Calculated properties

| compound | symmetry | theory | Voigt–Reuss–Hill shear modulus [GPa] | VRH Young's modulus [GPa] | elastic tensor component C11 [GPa] | elastic tensor component C12 [GPa] | elastic tensor component C13 [GPa] | elastic tensor component C33 [GPa] |
|---|---|---|---|---|---|---|---|---|
| BaMgSb | I4/mmm, No. 139 | PET-OMat-S (machine-learned potential) | 16.01 | 40.81 | 56.22 | 32.08 | 10.92 | 54.59 |